First-principles data

Task: estimate the GGA-PBEsol result for the band of the Si-H stretch of SiH bonded to three Si (one mode per cell) at the reacting site after the step GeH4(g) → GeH3* + H* (at two bonded surface atoms (bare Si and bare Si)) on otherwise H-terminated Si(110) (in-plane cell area of 1.3 nm²) (remark: not checked against measurements; the product may have lower forms).
Answer: absolute IR intensity A per cell (E-field perpendicular to the surface) 6.6 km/mol

Task: estimate the GGA-PBEsol result for the band of the rock of CH3 bonded to N (mixed with the antisymmetric deformation of CH3 bonded to N; the highest in wavenumber of 3 such; 2 modes per cell) at the reacting site before the step O-H* + O-Hf(C5H5)(NMe2)2* → (O)2Hf(C5H5)(NMe2)* + HNMe2 (earlier: HfCp(NMe2)3 binds at O-H and loses NMe2 as HNMe2) on a-SiO2 terminated by OH at an areal density of 4.1 nm⁻² (in-plane cell area of 1.5 nm²) (remark: not checked against measurements; one small patch, and a learned potential made the glass).
Answer: absolute IR intensity A per cell (E-field perpendicular to the surface) 1.8 km/mol